Simulation summary

crystal, space group, functional, remark, energy of mixing from Sc4As3S and Y4As3S in the Cmmm structure [meV/atom]
As3SSc2Y2, Cmmm, DFT (LDA), doubtful: it includes the strain energy of another functional's geometry, 55.47